{"formula": "tetragonal Ca2MnF6", "sg": "#136", "xc": "r²SCAN+U", "elastic stiffness C11 [GPa]": 87.9, "elastic stiffness C12 [GPa]": 74.2, "elastic stiffness C13 [GPa]": 61.7, "elastic stiffness C33 [GPa]": 150, "elastic stiffness C44 [GPa]": 25.1, "elastic stiffness C66 [GPa]": 68.9}
{"formula": "CaZr5N6", "sg": "C2/m", "xc": "r2SCAN meta-GGA", "elastic stiffness C11 [GPa]": 448, "elastic stiffness C12 [GPa]": 119, "elastic stiffness C13 [GPa]": 137, "elastic stiffness C22 [GPa]": 457, "elastic stiffness C23 [GPa]": 140, "elastic stiffness C33 [GPa]": 430}
{"formula": "monoclinic MgAl2B28", "sg": "#8", "xc": "r2SCAN meta-GGA", "elastic stiffness C11 [GPa]": 528, "elastic stiffness C12 [GPa]": 37.5, "elastic stiffness C13 [GPa]": 59.6, "elastic stiffness C22 [GPa]": 451, "elastic stiffness C23 [GPa]": 19.3, "elastic stiffness C33 [GPa]": 495}
{"formula": "Ta6NiAu", "sg": "Pm-3", "xc": "r2SCAN meta-GGA", "elastic stiffness C11 [GPa]": 419, "elastic stiffness C12 [GPa]": 111, "elastic stiffness C44 [GPa]": 63.8}
{"formula": "monoclinic BaAg2GeF8", "sg": "#10", "xc": "r2SCAN meta-GGA", "elastic stiffness C44 [GPa]": 8.7, "elastic stiffness C55 [GPa]": 8.7, "elastic stiffness C66 [GPa]": 6.3, "elastic stiffness C15 [GPa]": -8.9, "elastic stiffness C25 [GPa]": -3.2, "elastic stiffness C35 [GPa]": -12.1}
{"formula": "monoclinic BaCrThN4", "sg": "#11", "xc": "r2SCAN meta-GGA", "elastic stiffness C46 [GPa]": -5.5}
{"formula": "rhombohedral Sr8PdN4", "sg": "#166", "xc": "r²SCAN+rVV10", "elastic stiffness C11 [GPa]": 76.3, "elastic stiffness C12 [GPa]": 23.8, "elastic stiffness C13 [GPa]": 12.9, "elastic stiffness C33 [GPa]": 60.0, "elastic stiffness C44 [GPa]": 9.0, "elastic stiffness C14 [GPa]": -2.6}
{"formula": "cubic Na16Ba6N", "sg": "#229", "xc": "r2SCAN meta-GGA", "elastic stiffness C11 [GPa]": 14.0, "elastic stiffness C12 [GPa]": 6.9, "elastic stiffness C44 [GPa]": 6.0}
{"formula": "monoclinic C10H16Br6In2P2", "sg": "#6", "xc": "r²SCAN+rVV10", "elastic stiffness C44 [GPa]": 4.7, "elastic stiffness C55 [GPa]": 7.1, "elastic stiffness C66 [GPa]": 2.5, "elastic stiffness C15 [GPa]": -1.1, "elastic stiffness C25 [GPa]": 0.5, "elastic stiffness C35 [GPa]": 1.3}
{"formula": "monoclinic Ca3YZr2N6", "sg": "#12", "xc": "r2SCAN meta-GGA", "elastic stiffness C46 [GPa]": 3.0}
{"formula": "rhombohedral Pd3PtAl4", "sg": "#146", "xc": "r2SCAN meta-GGA", "elastic stiffness C15 [GPa]": 1.7}
{"formula": "monoclinic Zn2Ta2O7", "sg": "#15", "xc": "r2SCAN meta-GGA", "remark": "elastically unstable", "elastic stiffness C44 [GPa]": -4.8, "elastic stiffness C55 [GPa]": 39.6, "elastic stiffness C66 [GPa]": 33.9, "elastic stiffness C15 [GPa]": -0.3, "elastic stiffness C25 [GPa]": 1.3, "elastic stiffness C35 [GPa]": 12.6}
{"formula": "Zr4C3N", "sg": "Pm-3m", "xc": "r2SCAN meta-GGA", "elastic stiffness C11 [GPa]": 500, "elastic stiffness C12 [GPa]": 111, "elastic stiffness C44 [GPa]": 177}
{"formula": "orthorhombic BaMn2O4(O2)2", "sg": "#70", "xc": "r2SCAN meta-GGA", "elastic stiffness C44 [GPa]": 11.4, "elastic stiffness C55 [GPa]": 32.9, "elastic stiffness C66 [GPa]": 20.8}
{"formula": "monoclinic Sr3TiMo2O9", "sg": "#5", "xc": "r²SCAN+U", "elastic stiffness C11 [GPa]": 307, "elastic stiffness C12 [GPa]": 112, "elastic stiffness C13 [GPa]": 129, "elastic stiffness C22 [GPa]": 293, "elastic stiffness C23 [GPa]": 127, "elastic stiffness C33 [GPa]": 289}
{"formula": "orthorhombic V9Cu", "sg": "#65", "xc": "r2SCAN meta-GGA", "elastic stiffness C11 [GPa]": 258, "elastic stiffness C12 [GPa]": 165, "elastic stiffness C13 [GPa]": 141, "elastic stiffness C22 [GPa]": 242, "elastic stiffness C23 [GPa]": 157, "elastic stiffness C33 [GPa]": 274}
{"formula": "hexagonal HfNiP", "sg": "#187", "xc": "r2SCAN meta-GGA", "elastic stiffness C11 [GPa]": 367, "elastic stiffness C12 [GPa]": 168, "elastic stiffness C13 [GPa]": 116, "elastic stiffness C33 [GPa]": 259, "elastic stiffness C44 [GPa]": 110}
{"formula": "InS", "sg": "R3m", "xc": "r2SCAN meta-GGA", "elastic stiffness C11 [GPa]": 78.9, "elastic stiffness C12 [GPa]": 30.8, "elastic stiffness C13 [GPa]": 9.8, "elastic stiffness C33 [GPa]": 19.9, "elastic stiffness C44 [GPa]": 12.3, "elastic stiffness C14 [GPa]": 2.2}
{"formula": "tetragonal Ca2NiO4", "sg": "#139", "xc": "r²SCAN+U", "elastic stiffness C11 [GPa]": 232, "elastic stiffness C12 [GPa]": 74.1, "elastic stiffness C13 [GPa]": 80.2, "elastic stiffness C33 [GPa]": 293, "elastic stiffness C44 [GPa]": 71.7, "elastic stiffness C66 [GPa]": 61.4}
{"formula": "monoclinic Ba2Co2ClF7", "sg": "#11", "xc": "r²SCAN+U", "elastic stiffness C44 [GPa]": 36.1, "elastic stiffness C55 [GPa]": 24.8, "elastic stiffness C66 [GPa]": 23.6, "elastic stiffness C15 [GPa]": 5.9, "elastic stiffness C25 [GPa]": -0.5, "elastic stiffness C35 [GPa]": -11.3}
{"formula": "monoclinic La8Cu2In", "sg": "#12", "xc": "r2SCAN meta-GGA", "elastic stiffness C11 [GPa]": 56.0, "elastic stiffness C12 [GPa]": 25.6, "elastic stiffness C13 [GPa]": 34.4, "elastic stiffness C22 [GPa]": 50.8, "elastic stiffness C23 [GPa]": 23.6, "elastic stiffness C33 [GPa]": 57.0}
{"formula": "alpha-NiMoO4", "sg": "C2/m", "xc": "r²SCAN+U", "elastic stiffness C11 [GPa]": 200, "elastic stiffness C12 [GPa]": 104, "elastic stiffness C13 [GPa]": 108, "elastic stiffness C22 [GPa]": 186, "elastic stiffness C23 [GPa]": 102, "elastic stiffness C33 [GPa]": 247}
{"formula": "FeNi4Cu3", "sg": "I4/mmm", "xc": "r2SCAN meta-GGA", "elastic stiffness C11 [GPa]": 256, "elastic stiffness C12 [GPa]": 145, "elastic stiffness C13 [GPa]": 175, "elastic stiffness C33 [GPa]": 234, "elastic stiffness C44 [GPa]": 126, "elastic stiffness C66 [GPa]": 107}
{"formula": "orthorhombic LaPtGa2Al", "sg": "#44", "xc": "r2SCAN meta-GGA", "elastic stiffness C44 [GPa]": 50.3, "elastic stiffness C55 [GPa]": 45.2, "elastic stiffness C66 [GPa]": 46.3}